Computed values

formula & space group & system & method & result \\
\hline
NdPt3B2 & P6/mmm & - & DFT-r2SCAN & mean atomic volume 14 Å^3/atom \\
NH4In2I3 & P3m1 & gap: HSE06, wavelength: 1064, thickness: 500 & an independent-particle absorption spectrum (r2SCAN, shifted to HSE06's gap) & theoretical optical absorption edge minus bandgap 0.22 eV; n(1064 nm) 2.49; Δn(1064 nm) 0.038 \\
NaBaLaCl$_{6}$ & P3, #143 & - & r2SCAN+rVV10 & enthalpy of formation -2.8 eV per atom \\
Na$_{3}$LuF$_{6}$ & R3, #146 & - & r2SCAN, of the electrons alone, at long wavelengths & double refraction 0.006; optical index n 1.389 \\
CaLa$_{2}$O$_{2}$S$_{2}$ & R$\bar{3}$m, #166 & temperature: 300 & Boltzmann equation in PET-MAD, on a structure that the potential relaxed and DFT didn't & off-diagonal fraction κ$_{OD}$/κ$_{L}$ at 300 K (phonon Boltzmann transport, MLFF) 2 %; MLIP-BTE ratio of four-phonon to total scattering for heat-conducting modes at T = 300 K 5 %; MLIP-BTE mean free path Λ$_{50}$ at 50% thermal conductivity accumulation at 300 K 24.2 nm \\
ThOs$_{3}$C & Pm$\bar{3}$m, #221 & - & DFT-r2SCAN & enthalpy of formation 0.1 eV per atom \\
Th2WTeO10 & P-1 & - & DFT-r2SCAN & mean atomic volume 15 Å^3/atom \\
InSnSeCl & Pmn2$_{1}$, #31 & - & r2SCAN, averaged at 300 K & average effective mass of holes 0.20 m0 \\
Lu3Ni2Ir4B3 & C222 & - & DFT-r2SCAN & root mean square Fermi velocity 2.73 10⁵ m/s \\
NaAuI$_{2}$ & Pmmn, #59 & - & DFT-HSE06 & theoretical VBM–CBM gap 3.5 eV \\
half-Heusler LiInGe & - & - & DFT-r2SCAN & localized surface plasmon resonance quality factor −ε$_{1}$/ε$_{2}$ at 250 nm 1.24; R(250 nm) 69 %; visible light transmittance of a film 10 nm thick 24 %; polarization contrast in reflectance at 250 nm 0 points \\
RbTlCl & Pmma, #51 & - & r2SCAN+rVV10 & mean atomic volume 31 Å^3/atom \\